Calculated properties

hydroxylated (001) face of monoclinic-phase HfO2 with bridge-bonded OH at an areal density of 7.6 nm⁻², band of the antisymmetric Hf-O stretch of OH bonded to two Hf (4 modes per cell) at the reacting site after the step O-H* + MoO2Cl2 → O-MoO2Cl* + HCl, 1.1 nm² supercell | rev-vdW-DF2 (remark: not checked against measurements; the product may have lower forms; less sure, as it couples to atoms that were held) | surface-normal component of the infrared intensity per cell 16 km/mol